DFT results

1. tetragonal PbSr4Se5 in I4/m, tetragonal: MACE-MPA-0 (machine-learned potential) elastic stiffness c44 21.28 GPa, Hill-averaged Poisson ratio 0.242, aggregate compressional wave velocity VP 3.983 km/s, aggregate shear-wave velocity VS 2.324 km/s, elastic Debye temperature θD 244.2 K
2. trigonal LuLaCN2O2 in P3m1, trigonal: SevenNet-l3i5 (machine-learned potential) elastic stiffness c44 16.52 GPa, Hill-averaged Poisson ratio 0.386, aggregate compressional wave velocity VP 4.963 km/s, aggregate shear-wave velocity VS 2.137 km/s, elastic Debye temperature θD 291.8 K
3. tetragonal GaYN2 in P-4m2, tetragonal: PET-MAD-S 1.6 (machine-learned potential) elastic stiffness c44 48.20 GPa, Hill-averaged Poisson ratio 0.361, aggregate compressional wave velocity VP 6.083 km/s, aggregate shear-wave velocity VS 2.835 km/s, elastic Debye temperature θD 389.2 K
4. tetragonal Li2RbCsTe2 in P4mm, tetragonal: SevenNet-l3i5 (machine-learned potential) elastic stiffness c44 8.19 GPa, Hill-averaged Poisson ratio 0.262, aggregate compressional wave velocity VP 2.491 km/s, aggregate shear-wave velocity VS 1.415 km/s, elastic Debye temperature θD 144.4 K
5. tetragonal NiFe2Hf3 in P4/mmm, tetragonal: MACE-MPA-0 (machine-learned potential) elastic stiffness c44 53.49 GPa, Hill-averaged Poisson ratio 0.302, aggregate compressional wave velocity VP 4.146 km/s, aggregate shear-wave velocity VS 2.209 km/s, elastic Debye temperature θD 294.0 K
6. Ba3Au2Zn2As4 in P-3m1: GGA-PBEsol elastic stiffness c44 27.30 GPa, Hill-averaged Poisson ratio 0.275, aggregate compressional wave velocity VP 3.679 km/s, aggregate shear-wave velocity VS 2.049 km/s, elastic Debye temperature θD 231.2 K
7. MoNi6Al in P4/mmm: EAM (force field) elastic stiffness c44 85.83 GPa, Hill-averaged Poisson ratio 0.361, aggregate compressional wave velocity VP 4.700 km/s, aggregate shear-wave velocity VS 2.191 km/s, elastic Debye temperature θD 321.4 K
8. tetragonal In3AgP2Se2 in P-4m2, tetragonal: MACE-MPA-0 (machine-learned potential) elastic stiffness c44 21.13 GPa, Hill-averaged Poisson ratio 0.346, aggregate compressional wave velocity VP 3.837 km/s, aggregate shear-wave velocity VS 1.861 km/s, elastic Debye temperature θD 205.5 K
9. CuAu-ordered GaCuSe2: PET-OMAD-S (machine-learned potential) elastic stiffness c44 39.71 GPa, Hill-averaged Poisson ratio 0.322, aggregate compressional wave velocity VP 4.287 km/s, aggregate shear-wave velocity VS 2.199 km/s, elastic Debye temperature θD 263.7 K; vs lab value: GaCuSe2 (chalcopyrite, I-42d): Debye temperature 275 K
10. hexagonal SrSb in P63/mmc, hexagonal: GGA-PBEsol elastic stiffness c44 24.72 GPa, Hill-averaged Poisson ratio 0.280, aggregate compressional wave velocity VP 3.563 km/s, aggregate shear-wave velocity VS 1.969 km/s, elastic Debye temperature θD 197.6 K
11. rhombohedral In3ScSe6 in R3, rhombohedral: SevenNet-l3i5 (machine-learned potential) elastic stiffness c44 11.66 GPa, Hill-averaged Poisson ratio 0.377, aggregate compressional wave velocity VP 3.709 km/s, aggregate shear-wave velocity VS 1.646 km/s, elastic Debye temperature θD 185.9 K
12. tetragonal Pb5C4Ge in I-4, tetragonal: PET-MAD-S 1.6 (machine-learned potential) elastic stiffness c44 55.91 GPa, Hill-averaged Poisson ratio 0.257, aggregate compressional wave velocity VP 3.728 km/s, aggregate shear-wave velocity VS 2.133 km/s, elastic Debye temperature θD 255.3 K
13. hexagonal Al3Cu2La in P6/mmm, hexagonal: PET-OMAD-S (machine-learned potential) elastic stiffness c44 59.26 GPa, Hill-averaged Poisson ratio 0.236, aggregate compressional wave velocity VP 5.386 km/s, aggregate shear-wave velocity VS 3.167 km/s, elastic Debye temperature θD 405.1 K
14. rhombohedral AgGePSe in R3m, rhombohedral: PET-OMat-S (machine-learned potential) elastic stiffness c44 20.27 GPa, Hill-averaged Poisson ratio 0.356, aggregate compressional wave velocity VP 3.913 km/s, aggregate shear-wave velocity VS 1.848 km/s, elastic Debye temperature θD 215.2 K
15. cubic Mn8N in Fm-3m, cubic: GGA-PBEsol (remark: doubtful) elastic stiffness c44 183.4 GPa, maximum spin magnetic moment on a single atom 2.060 Bohr magnetons, Hill-averaged Poisson ratio 0.257, aggregate compressional wave velocity VP 7.069 km/s, aggregate shear-wave velocity VS 4.043 km/s, elastic Debye temperature θD 619.0 K
16. hexagonal MoNb2Ta2P5 in P-6m2, hexagonal: PET-OMat-S (machine-learned potential) elastic stiffness c44 182.9 GPa, Hill-averaged Poisson ratio 0.239, aggregate compressional wave velocity VP 6.510 km/s, aggregate shear-wave velocity VS 3.812 km/s, elastic Debye temperature θD 502.1 K